First-principles data

- Ga3NiRh2 in P4/mmm, Ga-site Al (14-fold site), 1 out of 12: HSE06 (remark: doubtful: it includes the strain energy of another functional's geometry) ΔE_sub -0.73 eV
- Fe8V4Y in I4/mmm: PBEsol density of electronic states g(E) within roughly 0.4 eV on either side of the Fermi level 1.184 states/eV per atom, DOS spin polarization near E_F -4.68 %, largest atomic spin magnetic moment 1.316 μ_B
- ordered Mg0.25Cd0.75Se in P-43m: r2SCAN V/N 28.2 A^3/atom
- MgCd3Hf4Pt6 in Pm: r2SCAN E_f -0.82 eV atom⁻¹
- AlF6MnTl in P312, neutral Al self-interstitial, supercell size: 27 atoms: HSE06 greatest distance moved by any host atom 1.711 Å
- Al2AuZr2(100) slab in P4/mbm, t_film = 13.1 Å: HSE06 calculated band gap 0.00 eV
- CsS2Yb(11-20) slab in R-3m, t_film = 4.0 Å: MS2 (remark: doubtful: it includes the strain energy of another functional's geometry) surface energy 0.35 J/m²
- CeSi2 (cerium disilicide) in I41/amd: PBEsol V/N 19.2 A^3/atom